Calculated properties

Within transition-state theory on HSE06-D3(BJ)//r²SCAN+rVV10, the reaction [C5HF6O2]* + Ru(tmm)(CO)3 → [C5HF6O2]Ru(tmm)(CO)2* + CO (Ru(tmm)(CO)3 = tricarbonyl(trimethylenemethane)ruthenium) at a full inhibitor layer of hexafluoroacetylacetone (enol) (bound by Hhfac + NH2* → C5HO2F6* + NH3; 1.7 per nm²) on amorphous Si3N4 with 4.3 NH2 and 4.3 NH per nm² (1.16 nm² cell, gas at 10 Pa) (remark: not checked against measurements; its edge-sharing tetrahedra may be unusually reactive; one patch of a glass that a learned potential made; the slab has a lower form; with estimated vibrations) is found to have a log10 of the net rate per site in s⁻¹, ignoring competing reactions (150 °C) of -21.9, a log10 of the net rate per site in s⁻¹, ignoring competing reactions (250 °C) of -17.8 and a log10 of the net rate per site in s⁻¹, ignoring competing reactions (350 °C) of -14.9.
Within transition-state theory on HSE06-D3(BJ)//r²SCAN+rVV10, the reaction O-H* + Ru(C6H6)(chd) → O-Ru(chd)(C6H6·H)* (Ru(C6H6)(chd) = (benzene)(1,3-cyclohexadiene)ruthenium) on amorphous SiO2 with 4.1 OH per nm² (1.45 nm² cell, gas at 10 Pa) (remark: r2SCAN+rVV10 missed its lab check on sticking probabilities; a lower path may exist; one patch of a glass that a learned potential made; the product can fall back, so it assumes a further step that takes 1 s; the slab has a lower form; with estimated vibrations) is found to have a log10 of the net rate per site in s⁻¹, ignoring competing reactions (150 °C) of -15.0, a log10 of the net rate per site in s⁻¹, ignoring competing reactions (250 °C) of -15.1, a log10 of the net rate per site in s⁻¹, ignoring competing reactions (350 °C) of -15.1 and a log10 of the net rate per site in s⁻¹, ignoring competing reactions (450 °C) of -15.1.